Calculated properties

Compound & Space group & Case & Method & Remark & Result & expt. \\
\hline
Ca2AgGa & Amm2 & (010) surface, 4.1 Å film & DFT (PBE) & doubtful: it includes the strain energy of another functional's geometry & surface energy γ 0.82 J m⁻² & - \\
Cs$_2$RbTaO$_8$ & #121 & F$_{\mathrm{O}}$ (7-fold site), 1-in-16 replacement & r²SCAN+D3(BJ)-ATM & doubtful: it includes the strain energy of another functional's geometry & ΔE$_{sub}$ -2.07 eV & - \\
TiAl$_2$ & - & (001)-oriented film, ca. 12 Å thick, outermost aluminum exchanged for gallium & DFT (PBE) & - & theoretical energy band gap 0.00 eV & - \\
HfTe$_2$ & #164 & - & PBE+D3(BJ) & - & density of electronic states g(E) within roughly 0.2 eV on either side of the Fermi level 0.295 states/eV per atom; Fermi-surface average of v$_F$ 5.130 10⁵ m/s & - \\
Pt$_2$Ni$_5$ & #166 & - & DFT (PBEsol) & - & density of electronic states g(E) within roughly 0.4 eV on either side of the Fermi level 1.468 states/eV per atom; spin polarization around the Fermi energy -61.58 %; maximum site-projected spin moment 0.733 μB & - \\
La$_2$TiBiO$_6$ & #146 & Zr$_{\mathrm{Ti}}$, 1-in-4 replacement & RPBE & doubtful: it includes the strain energy of another functional's geometry & ΔE$_{sub}$ -0.87 eV & - \\
cubic GaP & - & (110) surface, 7.7 Å thick layer & PET-OMat-S+D3(BJ) (machine-learned potential) & - & surface energy γ 1.02 J m⁻² & surface energy = 0.94 J/m² ((110) face, fracture energy, fracture experiments) \\
CoAg & #166 & (11-20) surface, 6.8 Å thick layer & DFT (PBE) & - & workfunction 4.28 eV & - \\
FeAsS & #14 & (001) surface, 5.3 Å thick layer & DFT (PBEsol) & doubtful: it includes the strain energy of another functional's geometry & surface energy γ 1.15 J m⁻² & - \\
TiTaGe$_2$Si$_2$ & #5 & (100) surface, 4.3 Å thick layer & DFT (PBEsol) & - & density of electronic states g(E) within roughly 0.2 eV on either side of the Fermi level 0.442 states/eV per atom & - \\
CrFeAs & #129 & (001) surface, 11.7 Å thick layer & DFT (PBEsol) & doubtful & magnetization M 0.27 Bohr magnetons per atom & - \\
ordered Mg$_{0.6}$Zn$_{0.4}$O & #166 & neutral V$_{\mathrm{Mg}}$ (site 2 of 2), supercell of 40 atoms & DFT-LDA & - & cell spin magnetic moment 1.971 μB; maximum site-projected spin moment 0.246 μB & - \\
ordered InTe$_{0.5}$S$_{0.5}$ & - & free-standing 2D crystal & HSE06@PBE & - & theoretical energy band gap 2.04 eV & - \\
Al$_4$In$_2$P$_2$As$_3$Sb & #8 & - & DFT (PBE) & - & hole conductivity effective mass (directional harmonic mean) 0.199 mₑ & - \\
ordered Ge$_{0.5}$Sn$_{0.5}$O$_2$ & #65 & - & DFT (PBEsol) & - & formation energy per atom -1.54 eV/atom & - \\
Cd$_4$Zn$_4$STe$_7$ & #1 & neutral V$_{\mathrm{Zn}}$ (site 2 of 4), 32-atom cell, μ$_i$ = μ$_i$(pure element) & PET-OMAD-S (machine-learned potential) & - & E$_f$ 1.91 eV & - \\
RuNiSi$_4$ & #12 & - & MACE-MPA-0 (machine-learned potential) & - & formation energy per atom -0.39 eV/atom & - \\
MoVS$_2$Se$_2$ & #187 & neutral v$_{\mathrm{V}}$, 24-atom cell, μ$_i$ = μ$_i$(pure element) & PBE+D3(BJ) & - & E$_f$ 5.40 eV & - \\
tetragonal ZrO$_2$ & - & neutral Li$_{\mathrm{i}}$, O-rich limit, 24-atom supercell & r²SCAN+rVV10 & - & E$_f$ 1.89 eV & - \\
ordered Ti$_{0.4}$Zr$_{0.6}$N & #71 & - & DFT (PBEsol) & - & volume per atom 10.9 A^3/atom & - \\
Th2SiGe & - & (010) film, about 12 Å thick (on the ordered crystal's own axes), with Lu for the outermost Th & DFT (PBEsol) & - & density of electronic states g(E) within roughly 0.2 eV on either side of the Fermi level 0.881 states/eV per atom & - \\
ZrTi$_2$N$_3$ & #139 & Pb$_{\mathrm{Ti}}$, 1-in-10 replacement & DFT-LDA & - & density of electronic states g(E) within roughly 0.4 eV on either side of the Fermi level 0.381 states/eV per atom & - \\
CoAsP & P21 & (100) surface, 15.6 Å film & DFT (PBE) & - & average distance from each atom to its closest neighbor 2.259 Å; slab thickness between the outermost nuclei 13.99 Å; minimum nearest-neighbour distance 2.172 Å & - \\
ordered CdS$_{0.8}$Se$_{0.2}$ & #8 & Cl$_{\mathrm{S}}$ (site 1 of 4), 1-in-12 replacement & DFT (PBEsol) & doubtful: the moment doesn't fit the electron count, so bands are partly filled on this k-mesh & cell spin magnetic moment 0.716 μB; maximum site-projected spin moment 0.031 μB & - \\